At the GGA-PBE level, PtCu₂Al₆ [P-3m1] shows a DOS near E_F (about ±0.4 eV) of 0.302 states/eV per atom.
At the DFT-LDA level, Ni [Fm-3m] shows a DOS near E_F (about ±0.4 eV) of 1.508 states/eV per atom, a degree of spin polarisation around E_F of -62.01 % and a max. atomic spin moment m_s of 0.653 μ_B. When it is measured, the ordered moment is 0.6 μB (fcc, for Ni, 0 K, neutron diffraction).
At the r²SCAN+D3(BJ) level, substitutional Cl on the S site (ClS) in Nb₂CS₂ [R-3m] (1-in-14 replacement) shows a DOS near E_F (about ±0.4 eV) of 0.285 states/eV per atom.
According to PBE+D3(BJ), a neutral Ga-on-P antisite (GaP) in Ga₄N₂PAs [P3m1] (32-atom simulation cell) has a DOS near E_F (about ±0.4 eV) of 0.120 states/eV per atom.
At the GGA-PBE level, MnReNi₄In₂ [P4/mmm] shows a DOS near E_F (about ±0.4 eV) of 0.806 states/eV per atom, a degree of spin polarisation around E_F of -12.03 % and a max. atomic spin moment m_s of 3.748 μ_B.
At the r²SCAN level, Al₂AsN [Cm] shows a DOS near E_F (about ±0.4 eV) of 0.035 states/eV per atom.
At the revPBE level, NbWS2Se2 [P-6m2] shows a DOS near E_F (about ±0.4 eV) of 0.392 states/eV per atom.
At the GGA-PBEsol level, substitutional P on the As site (PAs) in MoAs [P6₃/mmc] (25% P substitution) shows a DOS near E_F (about ±0.4 eV) of 0.482 states/eV per atom.
At the optB88-vdW level, Ta₂W₂S₅Se₃ [Cm] (remark: doubtful) shows a DOS near E_F (about ±0.4 eV) of 0.448 states/eV per atom.
At the GGA-PBE level, substitutional Au on the Co site (AuCo) (site 1 of 2) in Co₂NiAgAl₄ [Pmmm] (25% Au substitution) shows a DOS near E_F (about ±0.4 eV) of 0.439 states/eV per atom, a degree of spin polarisation around E_F of -14.75 %, a cell spin magnetic moment of 1.654 μ_B and a max. atomic spin moment m_s of 0.690 μ_B.
At the GGA-PBE level, substitutional S on the N site (SN) (site 2 of 2) in δ3-MoN (1-in-16 replacement) shows a DOS near E_F (about ±0.4 eV) of 0.432 states/eV per atom.
According to PBE+D3, Ge at a substitutional site (GeAs) in orthorhombic As (1-in-24 replacement) has a DOS near E_F (about ±0.4 eV) of 0.175 states/eV per atom.
At the LAK level, a neutral vacant Ta site (VTa) in TaMoN₂ [P-3m1] (36-atom simulation cell) shows a DOS near E_F (about ±0.4 eV) of 0.302 states/eV per atom.
According to GGA-PBE, HfZrN₂ [P-6m2] has a DOS near E_F (about ±0.4 eV) of 0.255 states/eV per atom.
According to DFT-LDA, a neutral Ga-on-In antisite (GaIn) in InGa₂As₂Sb [P3m1] (24-atom simulation cell) (remark: doubtful) has a DOS near E_F (about ±0.4 eV) of 0.045 states/eV per atom.
At the GGA-PBEsol level, substitutional Zn on the Cu site (ZnCu) in NiCuSi [F-43m] (1-in-8 replacement) shows a DOS near E_F (about ±0.4 eV) of 0.460 states/eV per atom.
According to rSCAN, a neutral vacant Hf site (VHf) in HfZrCN [R3m] (28-atom simulation cell) has a DOS near E_F (about ±0.4 eV) of 0.165 states/eV per atom.
At the GGA-PBEsol level, In₃GaN₃As [Cm] shows a DOS near E_F (about ±0.4 eV) of 0.113 states/eV per atom and an In₄N₃As–Ga₄N₃As mixing energy (Cm endmembers as reference) of 28.66 meV atom⁻¹.
At the GGA-PBE level, substitutional Ta on the Ti site (TaTi) in Ti₂GaAl [Pmmm] (6.25% Ta-doped, +1% (001) epitaxial strain ({100} in tetragonal indexing)) shows a DOS near E_F (about ±0.4 eV) of 0.796 states/eV per atom.
At the RPBE level, LiCd [P-6m2] shows a DOS near E_F (about ±0.4 eV) of 0.387 states/eV per atom.
According to rev-vdW-DF2, substitutional Cr on the vanadium site (Cr_{V}) in VCuO₄ [Imma] (25% Cr substitution) has a DOS near E_F (about ±0.4 eV) of 0.347 states/eV per atom, a degree of spin polarisation around E_F of 8.63 %, a cell spin magnetic moment of 0.877 μ_B and a max. atomic spin moment m_s of 0.205 μ_B.
According to GGA-PBE, a neutral O interstitial in TiRhCu2Al8 [P422] (24-atom cell) has a DOS near E_F (about ±0.4 eV) of 0.419 states/eV per atom.
According to PBE+D3(BJ), substitutional Al on the Sn site (AlSn) in SnReS₃Se [P3m1] (1-in-4 replacement) has a DOS near E_F (about ±0.4 eV) of 0.411 states/eV per atom.
At the rSCAN level, substitutional Pt on the Au site (PtAu) in PdAu [R-3m] (biaxial ε_∥ = +0.8% in (0001) ({111} in cubic indices), 1/16 substitution) (remark: doubtful) shows a DOS near E_F (about ±0.4 eV) of 0.676 states/eV per atom.
At the GGA-PBE level, Al₂PN [P-4m2] shows a DOS near E_F (about ±0.4 eV) of 0.087 states/eV per atom.
At the r²SCAN level, Si₄Ge₃C [P-43m] shows a DOS near E_F (about ±0.4 eV) of 0.053 states/eV per atom and a SiGe–SiC mixing energy (F-43m endmembers as reference) of 285.0 meV atom⁻¹.
According to r²SCAN, a neutral vacant Sn site (VSn) in YAuSn [P6₃mc] (36-atom simulation cell) has a DOS near E_F (about ±0.4 eV) of 0.281 states/eV per atom.
At the GGA-PBE level, substitutional Ni on the Co site (NiCo) (next to 12 Co) in Co₃Cu [P-6m2] (16.7% Ni substitution) shows a DOS near E_F (about ±0.4 eV) of 1.025 states/eV per atom, a degree of spin polarisation around E_F of -65.79 %, a cell spin magnetic moment of 8.87 μ_B and a max. atomic spin moment m_s of 1.692 μ_B.
According to r²SCAN, nickeline (NiAs) [P63/mmc] has a DOS near E_F (about ±0.4 eV) of 0.509 states/eV per atom.
At the DFT-LDA level, Fe substituting for Mo (site 2 of 3) in TiMo3C2Si2 [P3m1] (16.7% Fe) shows a DOS near E_F (about ±0.4 eV) of 0.513 states/eV per atom.
At the PW91 level, Fe₂PtNi₉ [P-3m1] shows a DOS near E_F (about ±0.4 eV) of 1.031 states/eV per atom, a degree of spin polarisation around E_F of -59.74 % and a max. atomic spin moment m_s of 2.924 μ_B.
At the LAK level, Mo substituting for Ru in Ru2RhCoAl4 [P4/mmm] (25% Mo) shows a DOS near E_F (about ±0.4 eV) of 0.324 states/eV per atom, a degree of spin polarisation around E_F of -23.61 %, a cell spin magnetic moment of 3.315 μ_B and a max. atomic spin moment m_s of 1.799 μ_B.